Task: estimate the HSE06 result for the Cl_{O}–Zr_{Al} complex in α-Al2O3 (most stable geometry for each charge state) (remark: the pair may not be bound; not checked against measurements).
Answer: lowest principal value of the elastic dipole tensor for q = +2, EF = E_VBM (positive = expansive) 25.2 eV, intermediate principal value of the elastic dipole tensor (positive = expansive) for charge state +2, Fermi level at the VBM 33.1 eV and most positive principal value of the elastic dipole tensor for charge state +2, Fermi level pinned at the VBM (positive for an expansive defect) 43.4 eV